Crystal & Space group & Method & Formation energy [eV/atom] \\
\hline
Hg$_2$TaBr$_5$ & I4mm & r2SCAN+rVV10 & -0.68 \\
WOTe$_7$Br$_5$ & Pcca & r2SCAN+rVV10 & -0.47 \\